DFT results

BiCsF<sub>6</sub>Rb<sub>2</sub> (space group R3) was studied in HISS+SOC, where its theoretical E<sub>g</sub>^dir equals 6.280 eV. Cd<sub>2</sub>S<sub>7</sub>Zn<sub>5</sub> (space group R3m) was studied in vdW-DF, where its atomic volume equals 23.3 A^3/atom. MgO<sub>8</sub>S<sub>2</sub>Sr (space group P-3m1) was studied in DFT-LDA, where its formation energy from the elements equals -2.52 eV atom⁻¹. InZr<sub>3</sub> (space group Pmmm) was studied in DFT (PBEsol), where its formation energy from the elements equals -0.22 eV atom⁻¹. LiScI4 (space group P2/m) was studied in r²SCAN+D3(BJ), where its theoretical energy gap equals 1.82 eV. Hf<sub>3</sub>PtRh<sub>2</sub> (space group P4/mmm) was studied in HSE06 hybrid DFT (remark: doubtful), where its mean density of states in a window of roughly ±0.2 eV centred on E<sub>F</sub> equals 0.729 states/eV per atom. Within r2SCAN meta-GGA, CsRbTl2Hg2S4 (space group P2) is found to have a minimum first-shell coordination distance d<sub>min</sub> of Hg of 2.340 Å and a longest Hg–neighbour distance in the first coordination sphere of 2.342 Å. MgO<sub>6</sub>Sr<sub>5</sub> (space group C2/m) (+3% isotropic strain within the (100) plane) was studied in rigid-ion Morse (force field), where its atomic volume equals 16.3 A^3/atom. AlSc<sub>6</sub>Sn (space group P4/mmm) was studied in SCAN (remark: doubtful: it includes the strain energy of another functional's geometry), where its formation energy from the elements equals -0.36 eV atom⁻¹. Within r2SCAN meta-GGA, LaTi2Si2N (space group I4/mmm) (on the lattice of LaRu2Si2N) is found to have an orientationally averaged unscreened plasma frequency of 3.448 eV, a Drude plasma frequency for light polarized in the basal plane of 3.177 eV, a free-carrier plasma energy in the c direction of 3.935 eV, a direction-averaged ρλ of 11.10 10⁻¹⁶ Ω m², a ρλ perpendicular to the c-axis of 13.18 10⁻¹⁶ Ω m² and a bulk resistivity × MFP, c direction of 8.436 10⁻¹⁶ Ω m². CoCN2 (space group P63/mmc) was studied in MACE-MPA-0 (machine-learned potential), where its frequency of the lowest Γ-point optical mode (negative values denote imaginary frequencies) equals 60.53 cm^-1. CMo<sub>2</sub>N<sub>3</sub>Ta<sub>2</sub> (space group Pm) was studied in r2SCAN meta-GGA, where its mean distance between the molybdenum site and the 6 closest atoms equals 2.203 Å. MgSe<sub>6</sub>Zn<sub>5</sub> (space group Cm) was studied in WC, where its reciprocal of the direction-averaged inverse hole effective mass equals 0.277 m_0 and its mixing enthalpy with respect to R3m MgSe and R3m ZnSe equals 6.204 meV/atom. Within DFT (PBEsol), AlAuHf (space group P-6m2) is found to have a mean density of states in a window of roughly ±0.2 eV centred on E<sub>F</sub> of 0.508 states/eV per atom, an average Fermi velocity of 4.894 10⁵ m/s and a total energy with respect to the F-43m structure of -46.14 meV/atom. MgO<sub>4</sub>Ru (space group Pnc2) was studied in r²SCAN-L, where its atomic volume equals 10.5 A^3/atom. ordered Si<sub>0.25</sub>Ge<sub>0.75</sub> (space group R3m) (+3% isotropic strain within the (0001) plane) was studied in MACE-MPA-0 (machine-learned potential), where its atomic volume equals 23.6 A^3/atom.